compound & symmetry & system & functional & result \\
\hline
NbMoRuCo & Pmmm & -1% biaxial strain in the (100) plane & PBEsol & a-axis length 3.743 Å; cell length b 3.818 Å; lattice parameter c 3.879 Å; density 10.45 g/cc; ⟨d$_{NN}$⟩ 2.673 Å; distance from cobalt to the closest atom in its first coordination shell 2.673 Å \\
gold lead tin phosphide (Au$_4$PbSnP$_4$) & Amm2 & - & PBE & a-axis length 11.32 Å; cell length b 3.281 Å; lattice parameter c 11.51 Å; density 9.615 g/cc; ⟨d$_{NN}$⟩ 2.412 Å; distance from tin to the closest atom in its first coordination shell 2.869 Å \\